Simulation summary

* UCa2Cs2S6 (C2/m): r²SCAN+rVV10 ΔH_f -1.84 eV per atom
* BaSrMgSe3 (Pnma): r²SCAN+rVV10 ΔH_f -2.05 eV per atom
* ZrAuZn2 (F-43m): r2SCAN ΔH_f -0.37 eV per atom
* Bi2Ag5O6 (P-31m): r2SCAN ΔH_f -0.58 eV per atom
* NiZrHf (Cm): r2SCAN ΔH_f -0.29 eV per atom
* Cu2P8Se3I2 (Pbcm): r²SCAN+rVV10 ΔH_f -0.15 eV per atom
* Li4DySc3Se8 (R-3m): r2SCAN ΔH_f -1.86 eV per atom
* UCuKSe4 (P21/m): r²SCAN+rVV10 ΔH_f -1.08 eV per atom
* RhAgLiF6 (P-31c): r2SCAN ΔH_f -1.99 eV per atom
* LaGeS3 (Pna21): r2SCAN ΔH_f -1.36 eV per atom
* C9H5ClFNO2S (P21/c): r²SCAN+rVV10 ΔH_f -0.25 eV per atom
* GaRuVTa (F-43m): r2SCAN ΔH_f -0.46 eV per atom